Compound & Symmetry & Case & Method & Remark & Result \\
\hline
alpha-tin & - & - & r²SCAN & - & electronic DOS in a window of about ±0.4 eV centered on the Fermi energy 0.055 states/eV per atom; highest phonon frequency at q = 0 for the cell used in the calculation 188.9 cm-1 \\
cuprous sulfide & P4$_3$2$_1$2 & (001) facet, 5.2 Å thin film & GGA-PBEsol & - & ionization potential (IP) 4.68 eV \\
CdPO$_3$ & - & two-dimensional structure & DFT-LDA & - & E$_{vac}$ − E$_{CBM}$ 6.20 eV \\
HfWCo & Fmmm & (110) facet, 8.5 Å thin film & GGA-PBEsol & - & average nearest-neighbour interatomic distance 2.494 Å; slab thickness d between the centres of the outermost atoms 6.903 Å; smallest interatomic separation 2.435 Å \\
RuNiGe$_4$ & R$\bar{3}$m & - & GGA-PBEsol & - & electronic DOS in a window of about ±0.2 eV centered on the Fermi energy 0.478 states/eV per atom \\
HfTiSi$_2$ & - & (100) slab, around 7 Å in thickness, indices relative to the ordered structure's axes, outermost Ti exchanged for V & GGA-PBEsol & - & electronic DOS in a window of about ±0.2 eV centered on the Fermi energy 0.657 states/eV per atom; DOS spin polarization near E$_F$ 19.35 %; maximum spin magnetic moment on a single atom 1.226 μ_B \\
rock salt nickel monoxide & - & neutral point defect v$_\text{O}$, 32-atom simulation cell & DFT-LDA & doubtful & electronic DOS in a window of about ±0.4 eV centered on the Fermi energy 1.158 states/eV per atom \\
A15 Mo$_3$Ga & - & point defect Zn$_\text{Ga}$, Zn doping level: 25% & r²SCAN & - & electronic DOS in a window of about ±0.4 eV centered on the Fermi energy 0.415 states/eV per atom \\
LiMgOs$_2$O$_6$ & R32 & - & GGA-PBE & - & calculated bandgap energy 0.00 eV \\
Zn$_{15}$P$_2$S$_{13}$ & Cm & middle dopant pair & r²SCAN & - & calculated largest eigenvalue gap in the neighborhood of the Fermi level 2.488 eV; calculated energy gap between occupied and unoccupied states 0.000 eV \\
Bi$_5$SbTe$_9$ & Cm & two-dimensional structure, layer number N = 1 & r²SCAN+D3(BJ) & - & calculated bandgap energy 1.13 eV \\
YSc$_2$N$_3$ & Immm & (001) facet, 4.9 Å thin film & HSEsol & - & calculated bandgap energy 0.00 eV \\
Pb$_2$TeSe & P4/mmm & - & MACE-MPA-0 (machine-learned potential) & - & average volume per atom 33.0 A^3/atom \\
NiP & Pbca & (010) surface, 10.3 Å film & GGA-PBE & - & electronic DOS in a window of about ±0.4 eV centered on the Fermi energy 0.461 states/eV per atom \\
CrOCl & - & sheet & HSE & - & net magnetic moment μ 1.00 μB per atom \\
MgLaAuAl & F-43m & neutral La-on-Al antisite, 32-atom cell & GGA-PBE & - & electronic DOS in a window of about ±0.4 eV centered on the Fermi energy 0.512 states/eV per atom \\
WAlAs & I4mm & - & optB88-vdW & doubtful: it includes the strain energy of another functional's geometry & formation energy per atom -0.05 eV atom⁻¹ \\
Li$_2$FeCoO$_4$ & C2/m & (010) facet, 4.2 Å thin film & PBE+U & - & E$_{vac}$ − E$_{CBM}$ 4.24 eV \\
In$_4$NPAs$_2$ & P1 & - & GGA-PBE & doubtful: the average over energy may be far from the value at the Fermi level itself, and can even change the other way & electronic DOS in a window of about ±0.4 eV centered on the Fermi energy 0.105 states/eV per atom \\
In$_3$GaS$_4$ & P3m1 & point defect Al$_\text{In}$ (site 3 of 3), sublattice concentration 1/12 & r²SCAN+rVV10 & doubtful: it includes the strain energy of another functional's geometry & substitutional energy -0.77 eV \\
K$_5$Cl$_4$Br & R$\bar{3}$m & point defect Sr$_\text{K}$ (site 2 of 3), Sr doping level: 20% & GGA-PBE & doubtful: the moment doesn't fit the electron count, so bands are partly filled on this k-mesh & total spin magnetic moment of the cell 0.714 μ_B; maximum spin magnetic moment on a single atom 0.143 μ_B \\
TiMoC & P3m1 & - & DFT-LDA & - & electronic DOS in a window of about ±0.2 eV centered on the Fermi energy 0.678 states/eV per atom; mean magnitude of the group velocity on the Fermi surface 2.017 10⁵ m/s \\
As$_2$Si$_3$O$_9$ & P6$_3$/m & two-dimensional structure, layer number N = 1 & PBE+D3(BJ) & - & E$_{vac}$ − E$_{CBM}$ 1.50 eV \\
CdZn$_4$Se$_5$ & I$\bar{4}$m2 & (100) facet, 6.1 Å thin film & GGA-PBEsol & - & average nearest-neighbour interatomic distance 2.427 Å; slab thickness d between the centres of the outermost atoms 4.551 Å; smallest interatomic separation 2.390 Å \\